Simulation summary

compound  symmetry  functional  result
Fe7Ir  I4/mmm  DFT-r2SCAN  net spin moment 2.5 Bohr magnetons per atom
monoclinic ScInGa2N4  C2/m  rVV10  theoretical maximum gap around the Fermi energy 1.478 eV; theoretical E_LUMO − E_HOMO 1.478 eV